compound & system & functional & remark & result \\
\hline
quartz-type GeO$_{2}$ & Si$_{\mathrm{Ge}}$-Si$_{\mathrm{Ge}}$ associate, charge 0, C1 symmetry, local vibrational mode: the 15th highest of 16, in a phonon gap & r2SCAN & - & fractional contribution to the mode's kinetic energy from the 3rd largest contributor of 3 oxygen atoms 1.63 Å from the defect's silicon 0.06; fractional contribution to the mode's kinetic energy from the 3rd largest contributor of 3 oxygen atoms 1.62 Å from the defect's silicon 0.04; fraction of the mode's kinetic energy on a nearby Ge atom (largest contribution among 3 such atoms) 0.03; squared amplitude of the normalised mass-weighted eigenvector on a nearby Ge atom (2nd largest value among 3 such atoms) 0.02; normalised kinetic energy distribution (KED) weight of the Ge atom contributing 3rd most to the mode out of 3 nearby 0.02 \\
diamond (C) & N$_{\mathrm{C}}$-Si$_{\mathrm{C}}$ associate, charge -1, Cs symmetry, local vibrational mode: the 2nd highest of 2 & r2SCAN & - & proportion of the vibrational mode's kinetic energy localised on the nitrogen of the defect 0.37; mode KE fraction on one C at 1.38 Å from defect N (higher of 2 values) 0.16; squared amplitude of the normalised mass-weighted eigenvector on a C atom 1.38 Å from the defect N, smaller of 2 such values 0.12; proportion of the vibrational mode's kinetic energy localised on the silicon of the defect 0.05; tilt of the defect N atom's oscillation direction away from ⟨100⟩ 20 deg \\
GaAs & Ga$_{\mathrm{As}}$-N$_{\mathrm{As}}$ associate, charge 0, Cs symmetry, local vibrational mode: the 3rd highest of 3 & r2SCAN & the ground state's spin is unsure; another spin is lower in r2SCAN & proportion of the vibrational mode's kinetic energy localised on the nitrogen of the defect 0.94; kinetic energy distribution (KED) fraction for one gallium atom 2.06 Å from the defect's nitrogen 0.02; tilt of the defect N atom's oscillation direction away from ⟨100⟩ 26 deg \\
GaN & Li$_{\mathrm{Ga}}$-Si$_{\mathrm{Ga}}$ associate, charge 0, Cs symmetry, local vibrational mode: the highest of 11, mainly a stretch of N-Si & r2SCAN & - & fraction of the mode's kinetic energy on one N atom 1.73 Å from the defect Si atom 0.71; proportion of the vibrational mode's kinetic energy localised on the silicon of the defect 0.23; vibration angle of the defect's Si atom with respect to the c-axis 6 deg \\